r²SCAN run on AuAgCaSr (F4̄3m) finished: per-atom electron population of the occupied Ag(4d) states = 9.9, occupied Ag 4d band center relative to the Fermi level = -5.10 eV, per-atom electron population of the occupied Au(5d) states = 9.9, occupied Au 5d band center relative to the Fermi level = -4.57 eV
r²SCAN+rVV10 run on NpLaRb₂Se₄ (P2/m) finished: per-atom electron population of the occupied Np(5f) states = 4.2, band center ε_5f − E_VBM of occupied Np states = -0.69 eV, per-atom electron population of the occupied Se(4p) states = 4.8, band center ε_4p − E_VBM of occupied Se states = -2.66 eV
r²SCAN+rVV10 run on C₁₄H₆Br₂O₂ (P1̄) finished: per-atom electron population of the occupied C(2p) states = 2.6, band center ε_2p − E_VBM of occupied C states = -5.02 eV, per-atom electron population of the occupied H(1s) states = 0.7, band center ε_1s − E_VBM of occupied H states = -5.87 eV, per-atom electron population of the occupied O(2p) states = 4.5, band center ε_2p − E_VBM of occupied O states = -3.66 eV
r²SCAN+rVV10 run on Pb₄Te₃I₂ (C2/m) finished: per-atom electron population of the occupied Pb(6s) states = 2.0, band center ε_6s − E_VBM of occupied Pb states = -7.55 eV, per-atom electron population of the occupied Pb(6p) states = 1.7, per-atom electron population of the occupied Te(5s) states = 1.8, band center ε_5s − E_VBM of occupied Te states = -10.55 eV, per-atom electron population of the occupied Te(5p) states = 4.4
r²SCAN run on Ni5AuZn4 (P4/mmm) finished: per-atom electron population of the occupied Ni(3d) states = 9.1, occupied Ni 3d band center relative to the Fermi level = -1.69 eV, per-atom electron population of the occupied Au(5d) states = 9.7, occupied Au 5d band center relative to the Fermi level = -4.72 eV, per-atom electron population of the occupied Zn(3d) states = 10, occupied Zn 3d band center relative to the Fermi level = -7.43 eV
r²SCAN+rVV10 run on HfCe₃K₃Se₈ (R3̄m) finished: per-atom electron population of the occupied K(3p) states = 6.0, band center ε_3p − E_VBM of occupied K states = -14.37 eV, per-atom electron population of the occupied Ce(5d) states = 1.7, per-atom electron population of the occupied Ce(4f) states = 1.2, band center ε_4f − E_VBM of occupied Ce states = -0.26 eV, per-atom electron population of the occupied Hf(5d) states = 2.5
r²SCAN run on Ti4Mo3Pt (Pmmm) finished: per-atom electron population of the occupied Ti(3d) states = 2.8, occupied Ti 3d band center relative to the Fermi level = -1.59 eV, per-atom electron population of the occupied Mo(4d) states = 5.5, occupied Mo 4d band center relative to the Fermi level = -1.67 eV, per-atom electron population of the occupied Pt(5d) states = 8.8, occupied Pt 5d band center relative to the Fermi level = -4.18 eV
r²SCAN+rVV10 run on PbInSr₂P (P2₁/m) finished: per-atom electron population of the occupied In(5s) states = 1.2, occupied In 5s band center relative to the Fermi level = -6.26 eV, per-atom electron population of the occupied In(5p) states = 2.1, per-atom electron population of the occupied Pb(6s) states = 1.6, occupied Pb 6s band center relative to the Fermi level = -8.67 eV, per-atom electron population of the occupied Pb(6p) states = 3.4
r²SCAN run on Sr2Pt3GaSi4 (P-4m2) finished: per-atom electron population of the occupied Pt(5d) states = 9.0, occupied Pt 5d band center relative to the Fermi level = -4.10 eV, per-atom electron population of the occupied Ga(4s) states = 1.1, occupied Ga 4s band center relative to the Fermi level = -7.09 eV, per-atom electron population of the occupied Ga(4p) states = 2.3, occupied Ga 4p band center relative to the Fermi level = -4.29 eV
r²SCAN run on ordered KHg₀.₅Zn₁.₅F₆ (C2/m) finished: per-atom electron population of the occupied F(2p) states = 5.7, occupied F 2p band center relative to the Fermi level = -2.60 eV
r²SCAN run on Ta₂LaBa₃O₉ (P3̄m1) finished: per-atom electron population of the occupied Ta(5d) states = 2.5, occupied Ta 5d band center relative to the Fermi level = -6.73 eV, per-atom electron population of the occupied O(2p) states = 5.0, occupied O 2p band center relative to the Fermi level = -5.78 eV
r²SCAN run on AuAg₂Sb (I4/mmm) finished: per-atom electron population of the occupied Sb(5p) states = 3.7, occupied Sb 5p band center relative to the Fermi level = -3.84 eV
r²SCAN+rVV10 run on Y6InAs2Te3 (C2/m) finished: per-atom electron population of the occupied Y(4d) states = 2.0, per-atom electron population of the occupied In(5s) states = 1.2, occupied In 5s band center relative to the Fermi level = -5.56 eV, per-atom electron population of the occupied In(5p) states = 2.5, occupied In 5p band center relative to the Fermi level = -1.24 eV, per-atom electron population of the occupied As(4s) states = 1.5
r²SCAN run on ScZrInGa (P4mm) finished: per-atom electron population of the occupied In(5p) states = 2.3, occupied In 5p band center relative to the Fermi level = -2.74 eV, per-atom electron population of the occupied Ga(4s) states = 1.1, occupied Ga 4s band center relative to the Fermi level = -6.62 eV, per-atom electron population of the occupied Ga(4p) states = 2.3, occupied Ga 4p band center relative to the Fermi level = -2.58 eV
r²SCAN+rVV10 run on C₈H₁₂N₈O₅ (P1̄) finished: per-atom electron population of the occupied C(2p) states = 2.0, band center ε_2p − E_VBM of occupied C states = -5.84 eV, per-atom electron population of the occupied H(1s) states = 0.5, band center ε_1s − E_VBM of occupied H states = -7.21 eV, per-atom electron population of the occupied O(2p) states = 4.8, band center ε_2p − E_VBM of occupied O states = -3.03 eV
r²SCAN+U run on Mn₄LaSr₃O₁₂ (Im3̄m) finished: per-atom electron population of the occupied La(5d) states = 1.1, occupied La 5d band center relative to the Fermi level = -3.43 eV, per-atom electron population of the occupied La(4f) states = 0.2, occupied La 4f band center relative to the Fermi level = -2.40 eV, per-atom electron population of the occupied Mn(3d) states = 4.8, occupied Mn 3d band center relative to the Fermi level = -4.57 eV
r²SCAN+rVV10 run on Cd₅GeBr₁₂ (C2/m) finished: per-atom electron population of the occupied Cd(4d) states = 10, band center ε_4d − E_VBM of occupied Cd states = -7.78 eV, per-atom electron population of the occupied Ge(4s) states = 2.0, band center ε_4s − E_VBM of occupied Ge states = -5.95 eV, per-atom electron population of the occupied Ge(4p) states = 1.7, per-atom electron population of the occupied Br(4p) states = 5.5
r²SCAN run on ZrNi5P (P4/mmm) finished: per-atom electron population of the occupied Zr(4d) states = 3.2, occupied Zr 4d band center relative to the Fermi level = -3.36 eV, per-atom electron population of the occupied Ni(3d) states = 8.8, occupied Ni 3d band center relative to the Fermi level = -2.47 eV, per-atom electron population of the occupied P(3p) states = 3.9, occupied P 3p band center relative to the Fermi level = -5.81 eV
r²SCAN+rVV10 run on La6Sb2Te3S (C2/m) finished: per-atom electron population of the occupied Sb(5p) states = 3.7, occupied Sb 5p band center relative to the Fermi level = -2.47 eV, per-atom electron population of the occupied Te(5s) states = 1.6, occupied Te 5s band center relative to the Fermi level = -12.03 eV, per-atom electron population of the occupied Te(5p) states = 4.4, occupied Te 5p band center relative to the Fermi level = -3.76 eV
r²SCAN run on GaZn₂CoCa (P4/mmm) finished: per-atom electron population of the occupied Ga(4p) states = 3.0, occupied Ga 4p band center relative to the Fermi level = -2.81 eV
r²SCAN run on InMgSr (Pnma) finished: per-atom electron population of the occupied In(5s) states = 1.6, occupied In 5s band center relative to the Fermi level = -5.32 eV, per-atom electron population of the occupied In(5p) states = 3.6, occupied In 5p band center relative to the Fermi level = -1.28 eV
r²SCAN run on RuRhGaSn (F-43m) finished: per-atom electron population of the occupied Ru(4d) states = 7.6, occupied Ru 4d band center relative to the Fermi level = -2.66 eV, per-atom electron population of the occupied Rh(4d) states = 8.5, occupied Rh 4d band center relative to the Fermi level = -3.28 eV, per-atom electron population of the occupied Ga(4s) states = 1.1, occupied Ga 4s band center relative to the Fermi level = -7.90 eV
r²SCAN+U+rVV10 run on Fe₂BaCl₈ (C2/c) finished: per-atom electron population of the occupied Ba(5p) states = 6.0, band center ε_5p − E_VBM of occupied Ba states = -10.61 eV, per-atom electron population of the occupied Fe(3d) states = 5.8, band center ε_3d − E_VBM of occupied Fe states = -5.14 eV, per-atom electron population of the occupied Cl(3p) states = 5.6, band center ε_3p − E_VBM of occupied Cl states = -1.32 eV
r²SCAN run on barium bismuth oxide (Pm3̄m) finished: per-atom electron population of the occupied O(2p) states = 5.1, occupied O 2p band center relative to the Fermi level = -3.44 eV